- low quartz (SiO₂), C–F defect pair (C(O)–Fᵢ), charge 0, spin 1/2, about C1 symmetry, nucleus: F with 1 C at 1.36 Å, part of the defect, 1.36 Å from the atom with the most spin: HSE (remark: in a test radical the isotropic part was over 25% off the all-electron value) ¹⁹F isotropic hyperfine interaction A_iso 134 MHz, anisotropic ¹⁹F hyperfine constant b (A∥ = a + 2b) 228 MHz